r²SCAN-D4/SMD//B3LYP-D4 with 12 explicit outer waters run on aqueous half-reaction [Ti(OH)(H2O)5]³⁺ + H⁺ + e⁻ ⇌ [Ti(H2O)6]³⁺ (remark: the method's mean absolute error on like measurements is 0.30 V) finished: standard reduction potential vs SHE = -0.25 V
r²SCAN-D4/SMD//B3LYP-D4 with 12 explicit outer waters run on aqueous half-reaction [FeCl(H2O)5]²⁺ + e⁻ ⇌ [FeCl(H2O)5]⁺ (remark: the method's mean absolute error on like measurements is 0.30 V) finished: standard reduction potential vs SHE = 0.27 V
r²SCAN-D4/SMD//B3LYP-D4 with no outer waters and a literature proton hydration energy run on aqueous half-reaction [MoO2Cl2(H2O)2] + e⁻ ⇌ [MoOCl2(OH)2(H2O)]⁻ (remark: the same calculation in ωB97M-V/SMD missed its lab check; the method's mean absolute error on like measurements is 0.26 V) finished: standard reduction potential vs SHE = 0.08 V
ωB97M-V/SMD//B3LYP-D4 with 12 explicit outer waters run on aqueous half-reaction [Cu(C3H2O4)(H2O)3] + e⁻ ⇌ [Cu(C3H2O4)(H2O)2]⁻ + H2O, ligand, in any protonation state: malonate (remark: the method's mean absolute error on like measurements is 0.19 V) finished: standard reduction potential vs SHE = -0.12 V
ωB97M-V/SMD//B3LYP-D4 with 12 explicit outer waters run on aqueous half-reaction [MoO2Cl2(OH)]²⁻ + H2O + H⁺ + e⁻ ⇌ [MoCl2(OH)4]²⁻ (remark: the method's mean absolute error on like measurements is 0.19 V) finished: standard reduction potential vs SHE = 0.17 V
r²SCAN-D4/SMD//B3LYP-D4 with 12 explicit outer waters run on aqueous half-reaction [VO2(H2O)4]⁺ + e⁻ ⇌ [VO(OH)2(H2O)2] + H2O (remark: the method's mean absolute error on like measurements is 0.30 V) finished: standard reduction potential vs SHE = 0.28 V
LC-ωPBE-D3(BJ)/SMD//B3LYP-D4 with no outer waters and a literature proton hydration energy run on aqueous half-reaction [Ru(CH3N5)(OH)(H2O)4]²⁺ + e⁻ ⇌ [Ru(CH2N5)(H2O)5]⁺, ligand, in any protonation state: 5-aminotetrazolate (remark: the same calculation in ωB97M-V/SMD missed its lab check; the method's mean absolute error on like measurements is 0.44 V) finished: standard reduction potential vs SHE = 0.25 V
r²SCAN-D4/SMD//B3LYP-D4 with no outer waters run on aqueous half-reaction [MoOF5]⁻ + H⁺ + e⁻ ⇌ [MoF5(OH)]⁻ (remark: the same calculation in ωB97M-V/SMD missed its lab check; the method's mean absolute error on like measurements is 0.26 V) finished: standard reduction potential vs SHE = -0.25 V
DLPNO-CCSD(T)/CBS//B3LYP-D4 plus ωB97M-V/SMD solvation with no outer waters run on aqueous half-reaction [SnCl2(OH)4]²⁻ + 2 H⁺ + 2 e⁻ ⇌ [SnCl2(OH)2]²⁻ + 2 H2O (remark: the same calculation in ωB97M-V/SMD missed its lab check; the method's mean absolute error on like measurements is 0.29 V) finished: standard reduction potential vs SHE = 0.12 V
LC-ωPBE-D3(BJ)/SMD//B3LYP-D4 with no outer waters run on aqueous half-reaction [Sb(OH)4(H2O)2]⁺ + 2 H⁺ + 2 e⁻ ⇌ [Sb(OH)2(H2O)2]⁺ + 2 H2O (remark: the same calculation in ωB97M-V/SMD missed its lab check; the method's mean absolute error on like measurements is 0.44 V) finished: standard reduction potential vs SHE = 0.78 V
PBE0-D3(BJ)/SMD//B3LYP-D4 with 12 explicit outer waters run on aqueous half-reaction [SeO2(OH)2] + 2 H⁺ + 2 e⁻ ⇌ [SeO(OH)2] + H2O (remark: the method's mean absolute error on like measurements is 0.19 V; a structure keeps a stray imaginary mode; a species often fell apart among outer waters) finished: standard reduction potential vs SHE = 1.03 V
ωB97M-V/C-PCM//B3LYP-D4 with no outer waters run on aqueous half-reaction [MoOCl(OH)2(H2O)2] + H⁺ + e⁻ ⇌ [MoCl(OH)3(H2O)2] (remark: the same calculation in ωB97M-V/SMD missed its lab check) finished: standard reduction potential vs SHE = -0.10 V